First-principles data

## amorphous In-Ga-Zn oxide (In:Ga:Zn = 2:1:1), O atom (of a hydroxyl; neighbours Ga at 1.87 Å (which has 4 O), In at 2.17 Å (6 O); H at 0.983 Å; 0.98 Å from the defect) at interstitial H (charge +1; as a hydroxyl; nearest metals Ga at 2.3 Å, In at 2.6 Å, In at 2.8 Å, Ga at 3.1 Å and In at 3.2 Å), 1 eV broadening, energy scale calibrated to ZnO's measured peak
r2SCAN with a full core hole results
remark: not checked against measurements; a learned potential made the glass; includes a lasting rearrangement of the glass
cross-section at the top of the only O K-edge NEXAFS peak: 1.47 Mb

## stibnite Sb2S3 (space group Pnma), interstitial Pd, with the pure elements as reservoirs
rev-vdW-DF2 with HSE06 band edges results
remark: a lower state may be missing; not checked against measurements
defect formation energy at mid-gap: 0.38 eV
favored charge state for the Fermi level at the gap center: 0.00 e

## tetragonal Ru2Al3 (space group I4/mmm, No. 139), vacancy-mediated migration of Sc, on Al's site, paired with a vacancy of Al, rich limits set by the pure elements or spontaneous vacancies, ignoring other compounds
PBEsol on r2SCAN geometries results
remark: the same calculation in r2SCAN missed its lab check; an upper bound; diffusion in real samples may be far faster
Ru-rich activation energy for diffusion via equilibrium vacancies: 3.11 eV
Al-rich activation energy for diffusion via equilibrium vacancies: 4.23 eV

## entrance-channel complex of the gas-phase Ga(CH3)3 + F → Ga(CH2)(CH3)2 + HF abstraction, doublet
ωB97X-D3(BJ) results
distance between the C and H atoms whose bond is broken in the reaction: 1.09 Å
Mayer bond order of the reaction's scissile C–H bond: 0.96
F–H distance (bond formed in the reaction): 2.61 Å
F–H Mayer BO (bond made in the reaction): 0.00

## BN (space group F-43m), interstitial N, charge +1, D2d symmetry
PBEsol at r2SCAN's lattice results
nitrogen–nitrogen bond distance in the defect centre: 1.246 Å

## the reaction Si2H6* → SiH3SiH2* + H* on Si-terminated NbSi2(10-12) precovered with 16.3 F per nm², 1.53 nm² cell
r2SCAN+rVV10//rev-vdW-DF2 results
remark: the same calculation in rev-vdW-DF2 missed its lab check on clean surfaces' barriers; the layer has a lower arrangement that the search missed; the surface itself rearranges; the layer rearranges into a higher form than its reference, and a lower one may exist; may include a further rebuilding of the surface
energy of the activated complex relative to the reactant in the gas phase: 1.35 eV

## (101) surface of α-cristobalite SiO2 with 4.9 Q³ silanols per nm², reaction O-Al(NMe2)2* + H2O → O-Al(NMe2)(OH)* + HNMe2 (co-reactant's ligand exchange; following O-H* + Al(NMe2)3 → O-Al(NMe2)2* + HNMe2; the grafted Al is bonded to one O and one OH of the surface), 1.63 nm² cell
r2SCAN+rVV10 results
remark: this method missed its lab check on barriers; a barrierless path may exist
reaction barrier with respect to the adsorbed initial state: 0.01 eV
energy of the activated complex with the isolated reactants taken as zero: -0.85 eV
ΔE‡_rev (adsorbed products → TS): 0.96 eV

## regular Si–O bond near the interface between amorphous SiO2 and amorphous Al2O3 on top of it, 0.4 Å into the amorphous Al2O3 from interface 1, total charge 0, reaction: Si-O + H2 → Si-H + H-O
DFT (r2SCAN) results
remark: one path at one site in one model; more than one step, with one saddle converged; not checked against measurements
ETS − E(site⁰) − E(H2, gas): 3.08 eV

## interstitial Cu at the (11-21) twin boundary in WC-type TaN, one solute atom per 0.66 nm²
RPBE results
remark: not checked against measurements
Rice-Wang strengthening energy per solute atom (positive = strengthening, negative = embrittling), solute in its most stable site on either fracture surface: -3.78 eV

## (01-12) surface of GaF3 with one extra GaF3 unit, ligand transfer F* + Hhfac → hfac* + HF, which hands hfac to the added Ga atom (originally bonded to 6 F), 2.01 nm² cell
ωB97M-V//r2SCAN+rVV10 results
remark: not checked against measurements
pre-reaction adsorption energy, negative for a bound state: -1.05 eV
overall reaction energy for the lowest-energy surface structure found, separated reactants to separated products: -0.58 eV

## non-crystalline In-Zn oxide of metal composition In:Zn = 1:5, Zn atom (bonded to 4 O; 2.59 Å from the defect) at two interstitial H from a split H2 (charge 0; as one H on metal and a hydroxyl; the metals nearest to either H are Zn at 1.7 Å, Zn at 1.7 Å, Zn at 2.3 Å, Zn at 2.4 Å and Zn at 2.6 Å)
DFT (r2SCAN) results
remark: not checked against measurements; a learned potential made the glass; with the core hole its sign may differ
Zn 1s binding energy shift without final-state effects, relative to the Zn average in the defect-free film: 0.14 eV
defect-induced initial-state shift in the Zn 1s binding energy of the same atom: 0.42 eV

## inward diffusion of F at the Si-terminated C49-TiSi2(021) surface, axes a < c < b, 1.2 F atoms/nm², from its most stable site on the surface to that up to 2.37 Å deep
RPBE + harmonic transition-state theory on rescaled rev-vdW-DF2 geometries and vibrations results
remark: not checked against measurements; the real surface would probably be partly covered by its own adatoms
log10 k (k in s⁻¹) at 200 °C: -22.8
log10 k (k in s⁻¹) at 300 °C: -16.7
log10 k (k in s⁻¹) at 400 °C: -12.3